Simulation summary

BiNa3 (Fm-3m) was studied in PBEsol, where its lattice parameter a equals 7.594 Å, its ρ equals 4.216 g/cm^3, its average nearest-neighbour interatomic distance equals 3.288 Å and its shortest interatomic distance equals 3.288 Å. When BiNa3 (hexagonal, P63/mmc) is measured, the density is 3.7 g/cm³ (calculated density).
Al2B2As3Sb (P1) was studied in PBEsol, where its lattice parameter a equals 3.677 Å, its unit-cell parameter b equals 6.524 Å, its c-axis lattice parameter equals 6.723 Å, its ρ equals 4.593 g/cm^3, its average nearest-neighbour interatomic distance equals 2.207 Å and its mean nearest-neighbour distance of As equals 2.116 Å.
Within HSE06@PBE, a two-dimensional (2D) nanosheet of LiOH (P4/nmm) (3L) is found to have an ionization potential of 6.4 eV.
the (001) WCaO4 surface (I41/a) (film 11.5 angstroms in thickness) was studied in HSE06@PBE, where its electron affinity χ equals 3.0 eV.